Calculated properties

Task: estimate the PET-MAD-S 1.6 (machine-learned potential) result for Au<sub>2</sub>Sn<sub>3</sub> (R-3c).
Answer: average volume per atom 25.2 A^3/atom

Task: estimate the DD-r²SCANH+SOC result for Lu substituting for Y in SrYAuSe<sub>3</sub> (Cmcm) (16.7% Lu).
Answer: computed widest band gap in the vicinity of the Fermi level 2.303 eV and computed highest occupied to lowest unoccupied eigenvalue gap 2.303 eV

Task: estimate the hybrid DFT (HSE06) result for Sc<sub>4</sub>Pd<sub>2</sub>Ag (R-3m).
Answer: near-Fermi-level density of states (DOS, window half-width ≈ 0.2 eV) 0.597 states/eV per atom

Task: estimate the r²SCAN+SOC result for the (11-20) surface of SrMg2Pt (R3m) (13.8 Å film) (remark: doubtful: it includes the strain energy of another functional's geometry).
Answer: γ<sub>surf</sub> 0.77 J/m2

Q: What does DFT (r2SCAN) give for MoRuIrO<sub>6</sub>(11-20) (P3m1) (6.9 Å film) (remark: doubtful)?
A: The near-Fermi-level density of states (DOS, window half-width ≈ 0.2 eV) is 0.108 states/eV per atom, the DOS spin polarization near E<sub>F</sub> is 88.93 % and the largest on-site spin moment is 1.207 μB.

Task: estimate the r²SCAN+SOC result for YAlSi(110) (I4<sub>1</sub>md) (5.7 Å film).
Answer: computed energy band gap 0.00 eV

Task: estimate the hybrid DFT (HSE06) result for the (110) surface of Sc2ZrPd3 (P4/mmm) (9.1 Å film).
Answer: workfunction 3.61 eV

Q: What does hybrid DFT (HSE06) give for As substituting for Si in Mg<sub>3</sub>Si<sub>2</sub> (P4/mbm) (1 in 16) (remark: doubtful)?
A: The energy of substitution is -0.76 eV.

Q: What does hybrid DFT (HSE06) give for Mo substituting for V (site 1 of 2) in Ta2NbV2N5 (P3m1) (1 in 8)?
A: The near-Fermi-level density of states (DOS, window half-width ≈ 0.4 eV) is 0.077 states/eV per atom.

Task: estimate the optB86b-vdW result for Y<sub>2</sub>IrAuC (P4/mmm).
Answer: near-Fermi-level density of states (DOS, window half-width ≈ 0.4 eV) 0.388 states/eV per atom

Q: What does hybrid DFT (HSE06) give for Cs6Ag3AuI2 (C2)?
A: The average volume per atom is 58.7 A^3/atom.

Q: What does DFT (PBEsol) give for Cu4Hf2Se5S (Pm)?
A: The computed energy band gap is 0.25 eV.

Task: estimate the DFT (r2SCAN) result for Cs<sub>4</sub>RhO<sub>4</sub>(100) (I4/m) (17.2 Å film) (remark: not the ground state).
Answer: CBM depth below vacuum 0.99 eV

Task: estimate the DFT (r2SCAN) result for the (101) surface of CaTi2Ir3 (P4/mmm) (8.7 Å film).
Answer: mean distance to the closest neighbouring atom 2.581 Å, slab thickness between the outermost nuclei 7.523 Å and shortest nearest-neighbor distance 2.378 Å

Task: estimate the DFT (PBEsol) result for MnHg<sub>7</sub>S<sub>8</sub> (Fmm2) (close pair).
Answer: M<sub>tot</sub> per cell 9.926 μB, largest on-site spin moment 4.066 μB and energy change ΔE on forming the pair from isolated defects 0.047 eV

Task: estimate the hybrid DFT (HSE06) result for LiFeSn<sub>2</sub>O<sub>6</sub> (C2/c) (remark: not the ground state).
Answer: shortest nearest-neighbor distance 1.922 Å